Simulation summary

Compound, Space group, Theory, Result
ordered Ba₀.₅Sr₀.₅MgS₂, Cm, HSE06, calculated band gap 3.49 eV
Bi₂TeO₆, Cmce, HSE06, net moment 0.00 μB/atom